r²SCAN run on Pb2RuBiO6, (001) film, about 8 Å thick (on the ordered crystal's own axes), with Sn for the outermost Pb finished: net magnetic moment μ = 0.3 μB/atom
BEEF-vdW run on GaZnFe4 (110) [C2/m, monoclinic], 14.0 Å thick film finished: net magnetic moment μ = 1.6 μB/atom
r²SCAN run on Al2FeMn, (110) slab, slab thickness of about 8 Å finished: net magnetic moment μ = 1.4 μB/atom
r²SCAN run on CdReMn2Ge2 [Cccm, orthorhombic] finished: net magnetic moment μ = 1.2 μB/atom
HSE run on NiRbBr3 (10-10) [P63/mmc, hexagonal], 18.8 Å thick film (remark: not the ground state) finished: net magnetic moment μ = 0.4 μB/atom
HSE run on Np3YH8 [Pm-3m, cubic] (remark: doubtful: the cells may be in different spin or electronic states, so their differences needn't come from the stated change) finished: net magnetic moment μ = 1.1 μB/atom
GGA-PBEsol run on FeNbGe (010) [Pnma, orthorhombic], 7.6 Å thick film finished: net magnetic moment μ = 0.4 μB/atom
rVV10 run on SnVHf2S8 [P2/m, monoclinic], 2D sheet, 2-layer slab finished: net magnetic moment μ = 0.1 μB/atom
mBEEF run on RhNdSi3 (100) [I4mm, tetragonal], 4.2 Å thick film finished: net magnetic moment μ = 0.7 μB/atom
GGA-PBEsol run on AlNi8 (001) [I4/mmm, tetragonal], 3.5 Å thick film finished: net magnetic moment μ = 0.5 μB/atom
GGA-PBEsol run on Pd3Au4Mn2 [C2/m, monoclinic] (remark: not the ground state) finished: net magnetic moment μ = 1.0 μB/atom
BLYP run on NiMn [Pmma, orthorhombic] finished: net magnetic moment μ = 0.3 μB/atom